## amorphous Ta₂O₅ surface with an OH density of 4.7 nm⁻², etch step *Ta + *OH + HCl(g) → *Ta-Cl + H2O(g) (HCl turning OH into H2O), 1.27 nm² cell
r²SCAN+rVV10 results
remark: one patch of a glass that a learned potential made; the saddle covers only a later part of the step; the surface is metastable, as it has a lower form
Ta-Cl separation at the saddle point (bond formed in the reaction): 3.15 Å
O-H separation at the saddle point (bond formed in the reaction): 1.03 Å
interatomic Cl-H distance in the activated complex (bond cleaved by the reaction): 1.87 Å
interatomic O-Ta distance in the activated complex (bond cleaved by the reaction): 2.20 Å
lower bound on the barrier's imaginary frequency along the reaction coordinate at the transition state: 71 1/cm